Calculated properties

## KLiSnS₂ (potassium lithium tin sulfide) in C2/m, at 3 GPa
DD-RSH-CAM results
theoretical smallest direct gap: 3.140 eV

## Ba₂HFBr₂ in P4̄m2
optB88-vdW results
elastic constant C13: 31.06 GPa
elastic constant C33: 53.18 GPa
elastic constant C44: 18.75 GPa
Poisson's ratio (Hill average): 0.295
longitudinal speed of sound in a polycrystal: 3.650 km/s
transverse speed of sound in a polycrystal: 1.967 km/s

## La₂Y₂O₄TeSe in Amm2
r2SCAN meta-GGA results
density: 6.018 g/cm³
mean distance to the nearest neighbour: 2.505 Å
lattice constant a: 5.621 Å
lattice constant b: 5.622 Å
lattice constant c: 12.68 Å
mean distance from Te to its 22 nearest neighbours: 3.734 Å

## RbMgTlF₄ (rubidium magnesium thallium fluoride) in I4mm, -2.4% (001) biaxial strain
r2SCAN+D4 results
remark: without LO-TO splitting
highest zone-center phonon frequency: 525 cm-1

## TiSiC₂ in R3m, +1% (0001) biaxial strain
r2SCAN meta-GGA results
strain normal to the (0001) plane: -0.494 %

## MnRu₂As (manganese ruthenium arsenide) in Fm3̄m
DFT (PBEsol) results
elastic constant C12: 184.5 GPa
elastic constant C44: 110.5 GPa
largest spin moment on one atom: 3.311 μB
Poisson's ratio (Hill average): 0.317
longitudinal speed of sound in a polycrystal: 6.034 km/s
transverse speed of sound in a polycrystal: 3.122 km/s

## AuZn₂AlTe₄ (gold zinc aluminum telluride) in I4̄2m
DFT-LDA results
mean electron effective mass: 0.05 m_e

## ordered Sr₂Si₀.₅Ge₀.₅O₄ in F222, [100]–[001] shear strain: +0.75%
DFT (PBEsol) results
energy relative to the unstrained cell: 0.074 meV/atom
shear stress: 0.206 GPa

## intermetallic YZrCu₂Al₂ in P6̄m2
PET-MAD-S 1.6 (machine-learned potential) results
shear modulus (Hill average): 53.25 GPa
Young's modulus (Hill average): 132.5 GPa
elastic constant C11: 172.5 GPa
elastic constant C12: 57.12 GPa
elastic constant C13: 53.10 GPa
elastic constant C33: 118.4 GPa

## chalcopyrite CuBS₂, uniaxially strained by +3% along [001]
PET-MAD-S 1.6+D3(BJ) (machine-learned potential) results
volume: 14.0 Å³/atom

## PdNiGe2Si2 in R-3m
r2SCAN meta-GGA results
lowest optical phonon at the zone centre (negative if imaginary): 56.29 cm⁻¹

## Y₂LuAlO₆ (yttrium lutetium aluminum oxide) in R3̄, +1% (101̄0) biaxial strain
r2SCAN meta-GGA results
energy relative to the unstrained cell: 2.166 meV/atom
mean in-plane stress, positive in tension: 2.833 GPa

## NiAu2Zn in Fm-3m
HSE06 hybrid DFT results
formation energy: -0.09 eV/atom

## GaAlS2Se in Cm
rVV10 results
bulk modulus: 36 GPa

## Ba₂MgS₂Cl₂ in I4/mmm
SevenNet-0 (machine-learned potential) results
formation energy: -2.09 eV/atom

## AlAsSiSe in P3m1, uniaxially strained by +2% along [112̄0]
HSE06+D3 results
theoretical band gap: 1.53 eV

## VAlO₂ (vanadium aluminum oxide) in R3̄m
DFT (PBEsol) results
remark: without LO-TO splitting
highest zone-center phonon frequency: 637 cm-1

## ordered Mg₀.₅Hg₀.₅Se in I4̄2d, uniaxially strained by +1% along [001]
DD-r2SCANH results
theoretical smallest direct gap: 2.016 eV

## Cu₂CdSnS₂Se₂ in C2, -0.75% (001) biaxial strain
r2SCAN meta-GGA results
remark: without LO-TO splitting
highest zone-center phonon frequency: 329 cm-1

## Y3Rh2Ag in P4/mmm, on the lattice of Sc3Rh2Ag
TM results
density of states within about 0.2 eV of the Fermi level: 0.575 states/eV per atom

## intermetallic Hf₃Pt₂Au in P4/mmm
HSE06 hybrid DFT results
volume: 18.8 Å³/atom

## BaPbZr₂O₆ (barium lead zirconium oxide) in Imm2
DFT (PBEsol) results
mean electron effective mass: 0.58 m_e

## CsLiSnCl6 in P312
MACE-MPA-0+D3(BJ) (machine-learned potential) results
formation energy: -1.64 eV/atom

## intermetallic PdNi₂Ga in P4/mmm
TM results
formation energy: -0.35 eV/atom

## ordered Cs₀.₅Na₀.₅InO in Cm
DFT (PBEsol) results
bulk modulus: 21 GPa

## Na2PtO2 in P-3m1
vdW-DF results
formation energy: -0.77 eV/atom

## In in I4/mmm
r2SCAN meta-GGA results
density: 7.276 g/cm³
experiment: density = 7.31 g/cm³ (face-centred tetragonal, 293 K)

## intermetallic MnCu in P4/mmm
SevenNet-l3i5 (machine-learned potential) results
remark: doubtful: it relaxed to a cell whose proportions differ from the given one's by over 8%
volume: 13.3 Å³/atom

## intermetallic YRuZn in P6̄m2
BEEF-vdW results
formation energy: -0.29 eV/atom

## PbGe₇ (lead germanide) in P4̄m2
HSE06 hybrid DFT results
volume: 25.0 Å³/atom

## intermetallic TiMo₄ in R3̄m
EAM (force field) results
remark: without LO-TO splitting
highest zone-center phonon frequency: 296 cm-1

## V5Au in Cmmm
DFT (PBEsol) results
density of states within about 0.2 eV of the Fermi level: 0.939 states/eV per atom
shear modulus (Hill average): 77.72 GPa
Young's modulus (Hill average): 206.8 GPa
Poisson's ratio (Hill average): 0.330
longitudinal speed of sound in a polycrystal: 5.761 km/s
transverse speed of sound in a polycrystal: 2.901 km/s